| formula | space group | system | theory | result |
|---|---|---|---|---|
| BaSiO3 | P212121 | V substituting for Si, 1 in 8 | DD-r2SCANH | calculated largest eigenvalue gap in the neighborhood of the Fermi level 6.203 eV; calculated electronic gap between occupied and empty levels 6.203 eV; cell spin magnetic moment 1 μ_B; largest atomic spin magnetic moment 0.803 μ_B |
| LaZr2Sn | Cmcm | - | PET-OMat-S (machine-learned potential) | E_form -0.46 eV per atom |
| Ti3CAsN | P-3m1 | - | BEEF-vdW | DOS within ~0.4 eV of EF 0.400 states/eV per atom |
| YZrGe | I4/mmm | - | vdW-DF3-opt1 | DOS within ~0.2 eV of EF 1.150 states/eV per atom |